Calculated properties

diffusion of the pair of substitutional Si and a vacancy on Ti sites along the Σ5 (001) twist grain boundary in rock-salt TiN | RPBE (remark: not checked against measurements) | segregation energy from the same defect in bulk TiN (negative if bound): -2.00 eV
decomposition of HBr* to Br* and H* on the (110) surface of Mo₃Si, Si-terminated and precovered with 7.4 Br per nm², cell cross-section 1.35 nm^2 | rev-vdW-DF2 (remark: the layer rearranges into a higher form than its reference, and a lower one may exist) | Br-H distance in the transition state (breaking bond): 1.73 Å | magnitude of the transition state's imaginary frequency (rigid slab): 762 cm-1 | net Bader charge on the adsorbate in the transition state: -0.36 e | zero-point correction to the forward barrier: -0.08 eV
amorphous In-Ga-Zn oxide (In:Ga:Zn = 2:1:3), O atom (of a hydroxyl; neighbours Zn at 1.97 Å (which has 4 O), Zn at 1.97 Å (4 O), Zn at 2.10 Å (4 O); H at 0.986 Å; 0.99 Å from the defect) at interstitial H (charge +1; as a hydroxyl; nearest metals Zn at 2.4 Å, Zn at 2.5 Å, Zn at 2.6 Å, Ga at 2.9 Å and Zn at 3.2 Å), 1 eV broadening, energy scale calibrated to ZnO's measured peak | r2SCAN with a full core hole (remark: such values missed their lab check; a learned potential made the glass; includes a lasting rearrangement of the glass) | onset of the O K-edge absorption (where the cross-section reaches 0.25 Mb): 534.24 eV | centroid of the O K-edge absorption (over 528 to 548 eV): 539.51 eV | peak energy of the O K-edge absorption (the only peak): 537.1 eV
HfN (space group Fm3̄m, No. 225), interstitial I atom, minimum-energy configuration, I_N plus kicked-out N, I coordination 6 Hf + 12 N, off-lattice host N, I2(g) as the I reservoir | r2SCAN (remark: not checked against measurements; the lowest interstitial has a host atom off its site, which may take a high barrier to reach; the small cell strains the interstitial, raising its energy) | solution energy (without zero-point energy): 14.18 eV | solution energy (with zero-point energy): 14.22 eV
third transition state in the aqueous cleavage of the Si-O bond of Si(CH3)2(OH)-OSi(OH)3 (a cluster model of a low-k organosilicate) by HF with H3PO4, 3 further explicit waters, etchant at 1 mol/L, its parts already together, associative path; at this point: Si-O breaks and H transfer | ωB97M-V/SMD//B3LYP-D4 | Si-O Wiberg bond order (bond to the leaving group): 0.33 | intrinsic atomic orbital charge on the central Si: 1.69 e | intrinsic atomic orbital charge on the leaving O: -0.95 e
reaction Rh(acac)3* → Rh(acac)2* + acac* on Al/Rh-terminated RhAl(110), acac: acetylacetonate | RPBE//rev-vdW-DF2 (remark: the barrier may be far too high, as the path may not begin at the reactant's lowest pose; DFT didn't follow the whole path; the reactant is unbound in this method, so this means little) | activation barrier from the adsorbed reactant: 0.56 eV
N_i point defect near the interface of a-HfO₂ on a-InGaZn₄O₇, 0.6 Å into the amorphous HfO2 from interface 2, bonded to 3 O at charge +5, bonded to 1 Hf + 1 In + 1 O + 1 Zn at charge -1, Fermi level at the VBM of amorphous InGaZn4O7, against N2 molecules | HISS (remark: one site in one model; includes a wider rearrangement of the stack; not converged with the cell's size; its depth differs with its charge; not checked against measurements) | formation energy (charge +5): -8.05 eV | formation energy (charge +4): -6.62 eV | formation energy (charge +3): -4.68 eV
Si₃H₈* → SiH₃SiH₂SiH₂* + H* on I-precovered, Si-terminated TaSi₂(101̄2) (6.5 I/nm²), cell cross-section 1.53 nm^2 | RPBE//rev-vdW-DF2 (remark: the surface itself rearranges; the search may have missed a lower arrangement of the layer; the barrier may be far too high, as the top wasn't joined to the reactant; no saddle, as the path falls straight to the products; further bonds break past the saddle) | energy of the proposed path's top relative to the gas-phase reactant: 3.21 eV
bixbyite In2O3 (space group Ia-3), W on In's site next to a vacancy of In, charge +1, spin 1/2, on the In site with 6 O at a mean 2.18 Å and the In site with 6 O at a mean 2.19 Å, about C1 symmetry, nucleus: W with 6 O at 1.78 to 2.15 Å, part of the defect, 5.44 Å from the atom with the most spin | DD-PBE0 on HSE06 geometries (remark: transition-metal guests' couplings missed their lab check; this charge is never the stable one; the PAW potential made test molecules' isotropic parts too large; the isotropic part lacks core polarization) | isotropic ¹⁸³W hyperfine coupling a: 0.00 MHz
zinc-blende AlAs (space group F-43m), interstitial H next to interstitial H, charge 0, nearly D2d symmetry, local vibrational mode: the highest of 3, mainly a stretch of H-H | PBEsol at r2SCAN's lattice | harmonic wavenumber (64-site cell, one k-point): 3631 cm-1
zinc-blende GaAs (space group F-43m), Ga on As's site next to Zn on Ga's site, in its lowest form at each charge | HSE06 (remark: the spin is unsure) | transition level above the valence band top at a hydrostatic volume change of -1.5% (+1/0): 0.083 eV | transition level above the valence band top at a hydrostatic volume change of +1.5% (+1/0): 0.110 eV | transition level above the valence band top at -1% strain under uniaxial stress along [110] in the most favourable orientation (+1/0): 0.015 eV | transition level above the valence band top at +1% strain under uniaxial stress along [110] in the most favourable orientation (+1/0): 0.034 eV
amorphous In-Zn oxide (In:Zn = 1:2), O atom (bonded to 2 In and 2 Zn; 3.39 Å from the defect) at an O vacancy (charge 0; the missing O was bonded to 2 In and 2 Zn; nearest metals Zn at 1.7 Å, In at 2.1 Å, In at 2.1 Å, Zn at 2.7 Å and Zn at 3.3 Å) | HSE06 on r2SCAN geometries (remark: such values missed their lab check; a learned potential made the glass; it may ionize in a larger cell) | quadrupole coupling C_Q of ¹⁷O: 2.32 MHz
α-GeSe (space group Pnma), Ir on Ge's site | r2SCAN+rVV10 (remark: this charge state isn't settled) | distance from the Ir atom to its nearest neighbour, Se (charge +1): 2.51 Å | displacement of the Ir atom from the lattice site (charge +1): 1.01 Å | distance from the Ir atom to its nearest neighbour, Ge (charge 0): 2.50 Å | displacement of the Ir atom from the lattice site (charge 0): 1.00 Å | distance from the Ir atom to its nearest neighbour, Ge (charge -1): 2.45 Å | displacement of the Ir atom from the lattice site (charge -1): 1.05 Å
gaseous V(NtBu)I3, name: (tert-butylimido)triiodovanadium | ωB97M-V//ωB97X-D3(BJ) (remark: not checked against measurements; far from the other functionals; the double hybrid and the other functionals disagree) | adiabatic electron affinity: 3.46 eV
a 6-atom Zn cluster on Al(111), lowest heaped or upright form | r2SCAN+rVV10 | shortest Zn-Zn distance within the cluster: 2.46 Å | shortest distance to a surface Al atom: 2.56 Å | net Hirshfeld spin moment on the cluster: 0.0 μB | adhesion energy against the free cluster frozen in this shape (positive if bound): 6.35 eV
initially bare Si(111), with adatoms and rest atoms (2×2), after adsorbing 1.3 Cl per nm², reaction HCl(g) → Cl(surface) + 1/2 H2(g), 1.53 nm² cell | rev-vdW-DF2//r2SCAN+rVV10 (remark: r2SCAN+rVV10 missed its lab check on metals) | mean reaction energy (from zero up to this coverage): -1.65 eV